DFT results

We ran RPBE + harmonic transition-state theory on rescaled r2SCAN geometries and vibrations on Cl migration by the interstitial mechanism in TiAl3 (space group I4/mmm) (in the fastest direction, within the (001) plane, under 1 bar of Cl2, as if the solution stayed dilute and no compound formed) (remark: not checked against measurements) and found that its log10 of the permeability in atoms/(m s) (100 °C) is -37.7, its log10 of the permeability in atoms/(m s) (400 °C) is -13.0 and its log10 of the permeability in atoms/(m s) (800 °C) is -1.6.

We ran RPBE on rescaled rev-vdW-DF2 geometries on the Sn_Ni defect 4.2 Å beneath the Al/Ni-terminated (110) surface of NiAl (remark: the same calculation in rev-vdW-DF2 missed its lab check on pure metals) and found that its substitution energy (Sn taken from solid α-Sn, Ni returned to ferromagnetic solid Ni) is 3.56 eV.

When HF attack in aqueous solution that breaks the Si–Si bond of SiHF-Si on a (100)-type edge of a ten-atom silicon cage passivated with hydrogen (3 extra explicit H2O, [etchant] = 1 M, associative alternative to the lowest pathway found) is calculated with ωB97M-V/C-PCM//B3LYP-D4 (remark: this method missed its lab check), the Gibbs energy barrier at 25 °C (largest rise from the reactants or any minimum reached first) is 90.4 kJ/mol.

When gaseous Mo(CO)(N2)⁺ (cation of: carbonyl(dinitrogen)molybdenum) is calculated with ωB97M-V//ωB97X-D3(BJ), the ground-state spin multiplicity is 6.

When AlCl3 adsorbed on amorphous HfO2 with 6.7 F per nm² (non-dissociative adsorption, θ = 0.84 nm⁻²) is calculated with r2SCAN+rVV10 (remark: not checked against measurements; one small patch, and a learned potential made the glass; the surface is metastable, as it has a lower form), the adsorption energy (against half a free Al2Cl6 molecule) is -1.63 eV.

When a free-standing 0.78 nm thick (001) film of MoSi2 (space group I4/mmm) (6 atomic layers, both faces Si-terminated and cut 1.29 Å above the next Mo layer, with 9.7 F atoms/nm² adsorbed in an ordered layer on the top face, 300 K, current along [110]) is calculated with PBEsol on rescaled r2SCAN geometries (remark: not checked against measurements; for the clean film: very sensitive to the Fermi level), the ratio to the clean film's ballistic conductance (along the same crystal direction) is 1.38.

When the gas-phase reaction PH2Me → PH2 + Me is calculated with a collision-limit estimate on CCSD(T)//PBE0-D3(BJ) (remark: not checked against measurements), the log10 of an upper bound on the high-pressure rate constant in s⁻¹ (200 °C) is -14.5, the log10 of an upper bound on the high-pressure rate constant in s⁻¹ (300 °C) is -8.8 and the log10 of an upper bound on the high-pressure rate constant in s⁻¹ (400 °C) is -4.9.

We ran DFT (r2SCAN) on a Zn atom (neighbours O at 1.93, 1.98 and 2.10 Å; nearest metal Ga at 2.84 Å; 1.86 Å from the defect) at an O vacancy (charge +1; the missing O was bonded to 2 Ga and 2 Zn; nearest metals Zn at 1.9 Å, Ga at 2.0 Å, Ga at 2.5 Å, Zn at 2.6 Å and Zn at 3.1 Å) in amorphous Ga-Zn oxide (Ga:Zn = 1:1) (remark: a learned potential made the glass; this form is never the stable one in HSE06) and found that its net s spin on the atom (in its PAW sphere) is 0.055 electrons, its net p spin on the atom (in its PAW sphere) is 0.051 electrons and its net d spin on the atom (in its PAW sphere) is 0.008 electrons.

We ran RPBE//rev-vdW-DF2 on the reaction MoCl5(g) + 5/2 CH3CH2OH(g) → Mo(s) + 5/2 CH3CHO(g) + 5 HCl(g) (remark: this method missed its lab check, putting depositions too far uphill) and found that its electronic reaction energy is 2.42 eV, its reaction free energy with each gas at 1 bar (200 °C) is -0.86 eV, its reaction free energy with each gas at 1 bar (300 °C) is -1.40 eV and its reaction free energy with each gas at 1 bar (400 °C) is -1.95 eV.

We ran r2SCAN+rVV10 on the reaction Mg-O + HF → Mg-F + H-O of one molecule with one Mg-O bond in amorphous-phase MgSiO3 (at one 3.05 Å bond picked as typical, with the attacked Mg bonded to 5 O, and the leaving O to 2 Si at angles of 77° and 149° to the bond) (remark: this method missed its lab check on reaction energies; a learned potential made the glass; other bonds change too; the search is unsure in glasses with a metal; the attacked bond doesn't fully break; counted from a lower form of the glass) and found that its reaction energy (from the free gas and the empty glass, negative if favourable) is 0.20 eV.

We ran ωB97X-D3(BJ) on gaseous SiMe2(OH)⁻ (singlet, anion of: hydroxodimethylsilicon) and found that its zero-point energy is 2.334 eV.

When the reaction C5H13O3Si* + H* → C5H14O3Si at a full inhibitor layer of trimethoxy(propyl)silane (bound by Si(nPr)(OMe)3 + H* → SiC5H13O2* + CH4O; 2.0 per nm²) on a-TiO2 with a surface OH coverage of 4.1 per nm² (1.46 nm² supercell) is calculated with HSE06-D3(BJ)//r2SCAN+rVV10 (remark: r2SCAN+rVV10 missed its lab check on layers' densities and losses; one patch of a glass that a learned potential made), the activation barrier is 0.91 eV, the reaction energy (to the adsorbed products) is 0.87 eV, the reaction energy (to the separated products) is 2.73 eV and the desorption energy of the gaseous product is 1.86 eV.

We ran scalar-relativistic LDA on an isolated pair of neutral Ar and Te atoms (lowest electronic state found, head-on collision, by centre-of-mass energy) (remark: not checked against measurements) and found that its distance of closest approach (at 1000 eV) is 0.596 Å and its distance of closest approach (at 3000 eV) is 0.4023 Å.

When Cu substituting for Ta in amorphous Ni50Ta50 (averaged over the different sites) is calculated with PBEsol on r2SCAN geometries (remark: the same calculation in r2SCAN missed its lab check; a learned potential made the glass; only 2 sites gave a value; sites were chosen for an easy hop of the host's atom), the activation energy of the vacancy hop relative to Ta's own (barrier difference less binding) is 0.55 eV.

When the gas-phase protolysis MoO2I2 + HCOOH → MoO2(HCOO)I + HI is calculated with PBE0-D3(BJ)//ωB97X-D3(BJ) (remark: the same calculation in ωB97M-V missed its lab check on activation energies), the activation enthalpy at 298 K (from separated reactants, singlet path) is 47.9 kJ/mol.

We ran r2SCAN+rVV10 on an isolated slab with 2 metal-atom layers built from bulk antipolar Pbca Hf0.5Zr0.5O2 in the (001) orientation (Miller indices referred to a 10.0 × 5.2 × 5.1 Å cell, alternating Hf and Zr planes, clean surface) (remark: not checked against measurements; the film left that phase as it relaxed, and what it became depends on the search) and found that its mean bond length of O bound to 2 cations (at the face with the lower vacuum level) is 2.03 Å, its mean Bader charge of O bound to 2 cations (at the face with the lower vacuum level) is -1.28 e, its mean bond length of O bound to 3 cations (at the face with the lower vacuum level) is 2.09 Å, its mean Bader charge of O bound to 3 cations (at the face with the lower vacuum level) is -1.30 e, its mean bond length of O bound to 4 cations (at the face with the lower vacuum level) is 2.20 Å and its mean Bader charge of O bound to 4 cations (at the face with the lower vacuum level) is -1.35 e.

When ion-pair production in the gas phase (e + AlCl(OSiH3) → Al(OSiH3)⁺ + Cl⁻ + e) is calculated with CCSD(T)//ωB97X-D3(BJ) (remark: not checked against measurements), the thermochemical threshold energy at 0 K is 8.31 eV.

We ran DFT-PBEsol on Pt_4 on clean tetragonal W2N(001) (β-Mo2N structure) (unreacted adsorbed state) (remark: the same calculation in r2SCAN+rVV10 missed its lab check; rests on an intact structure that is metastable against reacting with the surface; the surface is metastable, as it has a lower form) and found that its energy of the heaped or upright form less the flat-lying form is 2.44 eV.

We ran rev-vdW-DF2 on a 3-atom Rh cluster on the bare α-Al2O3(0001) surface (most stable structure located, not reacted with the substrate) (remark: the same calculation in r2SCAN+rVV10 missed its lab check) and found that its binding energy per atom against isolated adatoms (positive if bound) is 1.09 eV, its energy to detach one atom as an isolated adatom is 1.87 eV, its energy per atom relative to the bulk metal is 2.72 eV and its binding energy per atom against free atoms (positive if bound) is 3.39 eV.

When the gas-phase dissociative electron attachment e⁻ + GaCl(OH) → GaCl + OH⁻ is calculated with PBE0-D3(BJ)//ωB97X-D3(BJ) (remark: not checked against measurements), the thermochemical threshold energy at 0 K is 0.46 eV.

We ran LDA on r2SCAN+rVV10 geometries on an unsupported 8-cation-layer (101) slab cleaved from ferroelectric o-ZrO2 (Pca21) (polar axis c, with 1 × (O²⁻ added on the positive face and O²⁻ taken off on the negative face) per 37 Å² cell) (remark: not checked against measurements; includes the effect of the field from its faces' net charge) and found that its excess energy per surface area (mean of both faces, relative to the crystal) is 1.918 J/m², its energy relative to the bulk monoclinic (P21/c) phase is 595.0 meV per cation and its energy change from the bare film (per pair of charges put on the faces, negative if favorable) is -0.485 eV.

We ran r2SCAN on r2SCAN+rVV10 geometries on one CH4 molecule in hydrogenated amorphous silicon (a-Si:H) containing 10% hydrogen (H12Si108 supercell) (remark: not checked against measurements; a learned potential made the glass) and found that its solution energy at the lowest site (from the free gas, negative if bound, median over 5 cells) is 0.33 eV.

We ran RPBE on a vacancy of Fe in bcc Fe (space group Im-3m) and found that its change in the total moment from the defect is 0.2 μB.

We ran r2SCAN-D4/SMD//B3LYP-D4 on the reaction of the F⁻ anion with Ga(OH)2(H2O)–NHGa(OH)2(H2O) (model compound for GaN) that cleaves the Ga–N linkage in water (3 additional explicit waters, etchant concentration 1 mol/L, via initial coordination of the entering group to the metal) (remark: this method missed its lab check; the change with temperature is unreliable; the metal has fewer neighbors than in many solids, so may react far more easily than its film; the metal may hold too few waters; ωB97M-V's barriers on metals are below measured ones; forms with a further bridge, which can be much lower, were left out) and found that its log10 of the Eyring rate per bond in s⁻¹ (80 °C, 1 mol/L of etchant) is 5.4.